Simulation summary

According to r2SCAN, SrMgAu(0 0 1) surface (Pnma) (thickness t = 17.8 Å) has a surface energy of 0.70 J/m².

According to r2SCAN, Te-site Bi (BiTe) (site 2 of 2) in WMo$_{2}$Se$_{2}$Te$_{4}$ (P$\bar{6}$m2) (on 1 of 16 sublattice sites) (remark: doubtful: it includes the strain energy of another functional's geometry) has a substitution energy of 1.44 eV.

At the PBEsol level, YNi$_{4}$P$_{2}$(0 0 1) surface (P4$_{2}$/mnm) (thickness t = 7.1 Å) shows a density of states within about 0.2 eV of the Fermi level of 0.929 states/eV per atom.

According to MS-B86bl, a neutral C interstitial defect ($\mathrm{C_{i}}$) in Nb$_{2}$VSi$_{2}$ (P4/mbm) (calculated in a cell of 30 atoms) has a density of states within about 0.4 eV of the Fermi level of 0.649 states/eV per atom.